Simulation summary

amorphous oxide of In and Zn in the atomic ratio 2:1, O atom (bonded to 3 In and 1 Zn; 2.80 Å from the defect) at an O vacancy holding one H (charge +1; as H on metal; the missing O was bonded to 2 In and 2 Zn; nearest metals Zn at 1.8 Å, Zn at 2.0 Å, In at 2.1 Å, In at 3.0 Å and In at 3.7 Å); DFT (r2SCAN) (remark: such values missed their lab check; a learned potential made the glass; includes a lasting rearrangement of the glass; the sign means little, as η is near 1); ¹⁷O quadrupolar coupling constant C_Q -2.82 MHz; quadrupolar asymmetry parameter ηQ 0.99
amorphous InGaZnO_x (In/Ga/Zn molar ratio 2/1/1), O atom (bonded to 3 In and 1 Ga; 3.38 Å from the defect) at an O vacancy holding one H (charge -1; as H on metal; the missing O was bonded to 1 In, 1 Ga and 1 Zn; nearest metals Zn at 1.5 Å, Ga at 1.8 Å, In at 2.0 Å, Ga at 2.7 Å and Zn at 3.5 Å); DFT (r2SCAN) (remark: such values missed their lab check; a learned potential made the glass; the structure isn't a minimum in HSE06; it may ionize in a larger cell; metals trap two of the electrons, and in HSE06 such forms are almost never as stable as charge +1); ¹⁷O quadrupolar coupling constant C_Q -2.38 MHz; quadrupolar asymmetry parameter ηQ 0.43
amorphous In-Zn oxide (In:Zn = 1:3), O atom (bonded to 1 In and 3 Zn; 3.21 Å from the defect) at an O vacancy holding one H (charge -1; as H on metal; the missing O was bonded to 1 In and 3 Zn; nearest metals Zn at 1.9 Å, Zn at 2.1 Å, Zn at 2.1 Å, In at 2.2 Å and Zn at 3.1 Å); HSE06 on r²SCAN geometries (remark: such values missed their lab check; a learned potential made the glass; it may ionize in a larger cell; metals trap two of the electrons, and in HSE06 such forms are almost never as stable as charge +1); ¹⁷O quadrupolar coupling constant C_Q 3.10 MHz
glassy InGaZnO4, O atom (bonded to 1 In, 1 Ga and 1 Zn; 2.73 Å from the defect) at an O vacancy holding one H (charge -1; as H on metal; the missing O was bonded to 1 In, 2 Ga and 1 Zn; nearest metals Ga at 1.5 Å, Zn at 1.7 Å, In at 2.4 Å, Ga at 2.5 Å and Ga at 2.9 Å); LAK on r²SCAN geometries (remark: such values missed their lab check; a learned potential made the glass; it may ionize in a larger cell; metals trap two of the electrons, and in HSE06 such forms are almost never as stable as charge +1); ¹⁷O quadrupolar coupling constant C_Q 4.85 MHz
amorphous InGaZnO_x (In/Ga/Zn molar ratio 3/1/1), O atom (bonded to 2 In and 2 Zn; 3.53 Å from the defect) at interstitial H (charge -1; as H on metal; nearest metals In at 1.7 Å, Ga at 2.4 Å, Ga at 2.9 Å, In at 2.9 Å and In at 3.2 Å); LAK on r²SCAN geometries (remark: such values missed their lab check; a learned potential made the glass; usually not the lowest form at this charge); ¹⁷O quadrupolar coupling constant C_Q 3.22 MHz
amorphous InGaZnO_x (In/Ga/Zn molar ratio 5/1/6), O atom (bonded to 1 In, 1 Ga and 1 Zn; 3.04 Å from the defect) at an O vacancy with one H 2.1 Å away (charge -1; as H on metal; the missing O was bonded to 2 In and 2 Zn; the metals nearest to the vacant site are In at 1.4 Å, Zn at 2.2 Å, Zn at 2.6 Å, Zn at 2.7 Å and In at 2.7 Å); HSE06 on r²SCAN geometries (remark: such values missed their lab check; a learned potential made the glass; the structure isn't a minimum in HSE06; it may ionize in a larger cell; metals trap two of the electrons, and in HSE06 such forms are almost never as stable as charge +1); ¹⁷O quadrupolar coupling constant C_Q 5.11 MHz
amorphous In-Ga oxide (In:Ga = 1:5), O atom (bonded to 3 Ga; 2.43 Å from the defect) at an O vacancy holding one H (charge -1; as H on metal; the missing O was bonded to 1 In and 2 Ga; nearest metals Ga at 1.7 Å, In at 1.8 Å, Ga at 2.2 Å, Ga at 3.2 Å and Ga at 3.3 Å); LAK on r²SCAN geometries (remark: such values missed their lab check; a learned potential made the glass; metals trap two of the electrons, and in HSE06 such forms are almost never as stable as charge +1); ¹⁷O quadrupolar coupling constant C_Q 3.99 MHz
amorphous oxide of Ga and Zn in the atomic ratio 1:2, O atom (bonded to 1 Ga and 3 Zn at 1.86 to 2.05 Å), defect-free, quenched sample 6; LAK on r²SCAN geometries (remark: such values missed their lab check; a learned potential made the glass); ¹⁷O quadrupolar coupling constant C_Q -2.99 MHz
amorphous InGaZnO_x (In/Ga/Zn molar ratio 2/1/3), O atom (bonded to 2 In, 1 Ga and 1 Zn at 1.88 to 2.26 Å), defect-free, quenched sample 5; r²SCAN with semicore states (remark: such values missed their lab check; a learned potential made the glass; the sign means little, as η is near 1); ¹⁷O quadrupolar coupling constant C_Q -1.89 MHz
amorphous InGaZnO_x (In/Ga/Zn molar ratio 5/1/3), O atom (bonded to 2 In and 2 Zn; 2.72 Å from the defect) at an O vacancy holding two H (charge 0; as two H on metals; the missing O was bonded to 2 In, 1 Ga and 1 Zn; nearest metals Zn at 2.1 Å, Ga at 2.1 Å, In at 2.2 Å, In at 2.3 Å and In at 3.4 Å); HSE06 on r²SCAN geometries (remark: such values missed their lab check; a learned potential made the glass); ¹⁷O quadrupolar coupling constant C_Q -3.34 MHz
amorphous In-Ga-Zn oxide (In:Ga:Zn = 4:1:1), O atom (bonded to 4 In and 1 Ga at 2.09 to 2.54 Å), defect-free, quenched sample 5; r²SCAN with semicore states (remark: such values missed their lab check; a learned potential made the glass); ¹⁷O quadrupolar coupling constant C_Q -2.06 MHz
amorphous InGaZnO_x (In/Ga/Zn molar ratio 3/2/1), O atom (bonded to 1 In and 2 Ga at 1.85 to 2.07 Å), defect-free, quenched sample 5; LAK on r²SCAN geometries (remark: such values missed their lab check; a learned potential made the glass); ¹⁷O quadrupolar coupling constant C_Q 4.90 MHz
amorphous InGaZnO_x (In/Ga/Zn molar ratio 1/3/6), O atom (bonded to 2 Ga and 2 Zn; 2.83 Å from the defect) at an O vacancy (charge +2; the missing O was bonded to 1 Ga and 2 Zn; nearest metals Zn at 2.3 Å, Zn at 2.4 Å, Zn at 2.9 Å, Ga at 3.0 Å and Ga at 3.1 Å); LAK on r²SCAN geometries (remark: such values missed their lab check; a learned potential made the glass; includes a lasting rearrangement of the glass; the sign means little, as η is near 1); ¹⁷O quadrupolar coupling constant C_Q 4.45 MHz
amorphous oxide of Ga and Zn in the atomic ratio 1:1, O atom (bonded to 2 Ga and 2 Zn; to 2 Ga and 1 Zn without the defect; 3.04 Å from the defect) at an O vacancy (charge 0; the missing O was bonded to 2 Ga and 1 Zn; nearest metals Ga at 1.4 Å, Zn at 1.8 Å, Ga at 2.0 Å, Zn at 3.1 Å and Zn at 3.2 Å); LAK on r²SCAN geometries (remark: such values missed their lab check; a learned potential made the glass); ¹⁷O quadrupolar coupling constant C_Q 3.14 MHz
amorphous oxide of In and Ga in the atomic ratio 2:1, O atom (bonded to 3 In and 1 Ga at 1.87 to 2.39 Å), defect-free, quenched sample 5; LAK on r²SCAN geometries (remark: such values missed their lab check; a learned potential made the glass); ¹⁷O quadrupolar coupling constant C_Q 1.95 MHz
amorphous In-Ga oxide (In:Ga = 1:2), O atom (bonded to 3 In and 1 Ga at 1.87 to 2.47 Å), defect-free, quenched sample 5; r²SCAN with semicore states (remark: such values missed their lab check; a learned potential made the glass); ¹⁷O quadrupolar coupling constant C_Q 2.39 MHz
amorphous oxide of In and Zn in the atomic ratio 5:1, O atom (of a hydroxyl; neighbours Zn at 2.02 Å (which has 4 O), In at 2.19 Å (5 O), In at 2.35 Å (6 O); H at 0.988 Å; 0.99 Å from the defect) at two interstitial H from a split H2 (charge 0; as one H on metal and a hydroxyl; the metals nearest to either H are In at 1.8 Å, Zn at 2.3 Å, In at 2.6 Å, In at 2.8 Å and In at 3.2 Å); LAK on r²SCAN geometries (remark: such values missed their lab check; a learned potential made the glass); ¹⁷O quadrupolar coupling constant C_Q -4.60 MHz; quadrupolar asymmetry parameter ηQ 0.46
amorphous oxide of In and Zn in the atomic ratio 1:2, O atom (bonded to 1 In and 3 Zn; 3.10 Å from the defect) at an O vacancy (charge 0; the missing O was bonded to 3 Zn; nearest metals Zn at 1.5 Å, Zn at 1.7 Å, Zn at 1.7 Å, Zn at 2.9 Å and Zn at 3.2 Å); DFT (r2SCAN) (remark: such values missed their lab check; a learned potential made the glass; the sign means little, as η is near 1); ¹⁷O quadrupolar coupling constant C_Q 2.06 MHz; quadrupolar asymmetry parameter ηQ 0.99
amorphous InGaZnO_x (In/Ga/Zn molar ratio 2/3/1), O atom (bonded to 2 In and 1 Ga at 2.09 Å), defect-free, quenched sample 4; r²SCAN with semicore states (remark: such values missed their lab check; a learned potential made the glass); ¹⁷O quadrupolar coupling constant C_Q 4.26 MHz
amorphous InGaZnO_x (In/Ga/Zn molar ratio 1/4/1), O atom (bonded to 3 Ga; to 4 Ga without the defect; 3.60 Å from the defect) at interstitial H (charge -1; as a hydroxyl; nearest metals Ga at 2.5 Å, Zn at 2.5 Å, Ga at 2.5 Å, Ga at 2.5 Å and Ga at 2.7 Å); DFT (r2SCAN) (remark: such values missed their lab check; a learned potential made the glass; metals trap two of the electrons, and in HSE06 such forms are almost never as stable as charge +1; includes a lasting rearrangement of the glass; the sign means little, as η is near 1); ¹⁷O quadrupolar coupling constant C_Q -4.42 MHz; quadrupolar asymmetry parameter ηQ 0.94
amorphous oxide of In and Ga in the atomic ratio 3:1, O atom (bonded to 4 In at 2.06 to 2.26 Å), defect-free, quenched sample 7; LAK on r²SCAN geometries (remark: such values missed their lab check; a learned potential made the glass); ¹⁷O quadrupolar coupling constant C_Q 2.27 MHz
amorphous oxide of In and Zn in the atomic ratio 1:5, O atom (neighbours Zn at 1.90 Å (which has 4 O), Zn at 1.92 Å (4 O), Zn at 2.00 Å (3 O), Zn at 2.00 Å (4 O); 2.61 Å from the defect) at an O vacancy (charge 0; the missing O was bonded to 4 Zn; nearest metals Zn at 1.6 Å, Zn at 1.7 Å, Zn at 1.8 Å, Zn at 2.5 Å and In at 3.0 Å); DFT (r2SCAN) (remark: such values missed their lab check; a learned potential made the glass; it may ionize in a larger cell); ¹⁷O quadrupolar coupling constant C_Q -1.37 MHz; quadrupolar asymmetry parameter ηQ 0.80
amorphous InGaZnO_x (In/Ga/Zn molar ratio 1/2/1), O atom (bonded to 1 In, 1 Ga and 2 Zn; to 1 In, 1 Ga and 1 Zn without the defect; 3.97 Å from the defect) at interstitial H (charge -1; as H on metal; nearest metals Ga at 1.6 Å, Zn at 2.2 Å, Zn at 2.6 Å, Ga at 3.1 Å and Ga at 3.2 Å); LAK on r²SCAN geometries (remark: such values missed their lab check; a learned potential made the glass; usually not the lowest form at this charge; includes a lasting rearrangement of the glass); ¹⁷O quadrupolar coupling constant C_Q 4.54 MHz
amorphous InGaZnO_x (In/Ga/Zn molar ratio 10/1/1), O atom (bonded to 3 In and 1 Ga at 1.84 to 2.36 Å), defect-free, quenched sample 7; r²SCAN with semicore states (remark: such values missed their lab check; a learned potential made the glass); ¹⁷O quadrupolar coupling constant C_Q -2.24 MHz
amorphous oxide of In and Ga in the atomic ratio 1:1, O atom (bonded to 3 In at 2.10 to 2.18 Å), defect-free, quenched sample 7; LAK on r²SCAN geometries (remark: such values missed their lab check; a learned potential made the glass); ¹⁷O quadrupolar coupling constant C_Q 5.40 MHz
amorphous Ga2O3, O atom (bonded to 3 Ga; to 2 Ga without the defect; 2.72 Å from the defect) at an O vacancy with one H 3.0 Å away (charge -1; as H on metal; the missing O was bonded to 3 Ga; the metals nearest to the vacant site are Ga at 1.5 Å, Ga at 1.8 Å, Ga at 2.3 Å, Ga at 3.2 Å and Ga at 3.5 Å); HSE06 on r²SCAN geometries (remark: such values missed their lab check; a learned potential made the glass; metals trap two of the electrons); ¹⁷O quadrupolar coupling constant C_Q 4.74 MHz
amorphous InGaZnO_x (In/Ga/Zn molar ratio 3/1/2), O atom (bonded to 1 In and 3 Zn; 3.90 Å from the defect) at interstitial H (charge -1; as a hydroxyl; nearest metals Ga at 2.3 Å, Zn at 2.6 Å, In at 2.7 Å, Ga at 2.8 Å and In at 2.8 Å); LAK on r²SCAN geometries (remark: such values missed their lab check; a learned potential made the glass; it may ionize in a larger cell; metals trap two of the electrons, and in HSE06 such forms are almost never as stable as charge +1); ¹⁷O quadrupolar coupling constant C_Q 1.63 MHz
amorphous In2O3, O atom (bonded to 3 In; to 4 In without the defect; 3.04 Å from the defect) at interstitial H (charge -1; as H on metal; nearest metals In at 1.9 Å, In at 2.1 Å, In at 2.9 Å, In at 3.3 Å and In at 3.4 Å); HSE06 on r²SCAN geometries (remark: such values missed their lab check; a learned potential made the glass; usually not the lowest form at this charge); ¹⁷O quadrupolar coupling constant C_Q -3.69 MHz
amorphous In-Ga-Zn oxide (In:Ga:Zn = 1:3:2), O atom (bonded to 2 In and 1 Ga; 3.01 Å from the defect) at interstitial H (charge -1; as H on metal; nearest metals Zn at 1.8 Å, In at 2.0 Å, Zn at 2.0 Å, Ga at 3.1 Å and Zn at 3.6 Å); HSE06 on r²SCAN geometries (remark: such values missed their lab check; a learned potential made the glass; usually not the lowest form at this charge; includes a lasting rearrangement of the glass); ¹⁷O quadrupolar coupling constant C_Q 5.19 MHz
amorphous Ga-Zn oxide (Ga:Zn = 2:1), O atom (bonded to 2 Ga and 2 Zn; 2.10 Å from the defect) at interstitial H (charge +1; as a hydroxyl; nearest metals Ga at 2.3 Å, Zn at 2.6 Å, Zn at 2.6 Å, Ga at 3.0 Å and Zn at 3.3 Å); DFT (r2SCAN) (remark: such values missed their lab check; a learned potential made the glass; the sign means little, as η is near 1); ¹⁷O quadrupolar coupling constant C_Q -3.42 MHz; quadrupolar asymmetry parameter ηQ 0.92
amorphous Ga-Zn oxide (Ga:Zn = 1:5), O atom (of a hydroxyl; neighbours Ga at 1.93 Å (which has 4 O), Zn at 2.13 Å (4 O), Zn at 2.19 Å (4 O); H at 0.993 Å; 0.99 Å from the defect) at interstitial H (charge +1; as a hydroxyl; nearest metals Zn at 2.4 Å, Ga at 2.5 Å, Zn at 2.6 Å, Ga at 2.6 Å and Zn at 2.8 Å); DFT (r2SCAN) (remark: such values missed their lab check; a learned potential made the glass); ¹⁷O quadrupolar coupling constant C_Q -4.45 MHz; quadrupolar asymmetry parameter ηQ 0.61
amorphous InGaZnO_x (In/Ga/Zn molar ratio 1/1/2), O atom (bonded to 2 In and 2 Zn; to 2 In and 1 Zn without the defect; 2.56 Å from the defect) at an O vacancy holding one H (charge -1; as H on metal; the missing O was bonded to 2 In and 2 Zn; nearest metals Zn at 1.7 Å, Zn at 2.0 Å, In at 2.1 Å, In at 2.1 Å and In at 3.1 Å); DFT (r2SCAN) (remark: such values missed their lab check; a learned potential made the glass; it may ionize in a larger cell; metals trap two of the electrons, and in HSE06 such forms are almost never as stable as charge +1); ¹⁷O quadrupolar coupling constant C_Q -1.82 MHz; quadrupolar asymmetry parameter ηQ 0.59